Simulation summary

crystal; space group; system; method; remark; Fermi level above the bulk VBM at which the defect in the bulk changes between charge states 0 and -1 [eV]
SiC; P63mc, hexagonal; F on C's site at the Si core of the Frank partial of vacancy type, 4H polytype, b = 1/4[0001], line direction ⟨11-20⟩, fault plane (0001), lowest-energy core found, one defect every 12.3 Å along the line; HSE06 on r2SCAN geometries; not checked against measurements; 3.02